Calculated properties

Formula, Space group, System, Functional, Remark, Result
triclinic PdSe6I2, P-1, "freestanding sheet, 4 ML", HSE06+D3, -, cleavage energy 0.24 J/m²
tetragonal SrPt2GaAl, I-4m2, "Ir_Pt center, on 1 of 10 sublattice sites", PET-OMat-S (machine-learned potential), -, substitution energy 0.83 eV
tetragonal Ni3Si, I4/mmm, "neutral V_Si center, 32 atoms per supercell", HISS, -, density of states within about 0.4 eV of the Fermi level 0.474 states/eV per atom
Pu2Rh2In, P4/mbm, "(100) surface, 3.7 Å film", DFT-PBEsol, -, work function 3.19 eV
rhombohedral CdSn3Se4, R-3m, "(10-10) surface plane, 4.8 Å thick film", WC, "doubtful: the cells may differ in a second way, such as a distortion that only some of them made, so their differences needn't come from the stated change", ionization potential 4.58 eV
LiSr2CuO4, P4/mmm, "neutral Cu vacancy, 32-atom cell", PBEsol+U, "doubtful: the moment doesn't fit the electron count, so bands are partly filled on this k-mesh", net spin moment of the cell 2.778 μB; largest spin moment on one atom 0.408 μB
Mg3Y3PtPd2, P-62m, "(10-10) surface, 12.6 Å film", PET-OMat-S (machine-learned potential), -, surface energy 1.00 J/m²
Hf2CN, I41/amd, "(001) surface, 9.1 Å film", rev-vdW-DF2, -, density of states within about 0.2 eV of the Fermi level 0.166 states/eV per atom